First-principles data

4H-SiC (P63mc), Sc atom occupying a Si lattice site (ScSi), polytype 4H, cubic (k) Si site, charge state -1, N_def = 1E20 cm^-3, direction-averaged, carrier scattering of phonons omitted by r²SCAN + T-matrix and Boltzmann transport (remark: this method missed its lab check on dopants that give free carriers; the defect's scattering is probably a little low) => lattice thermal conductivity at 200 K 374 W/(m K), lattice thermal conductivity at 400 K 153 W/(m K), lattice thermal conductivity at 600 K 101 W/(m K)